Computed values

Crystal; Symmetry; Functional; Formation enthalpy [eV/atom]
Ga4GeSb2Te; Cm; PBEsol; -0.1
Al4MnPd2; R-3m; SevenNet-0 (machine-learned potential); -0.6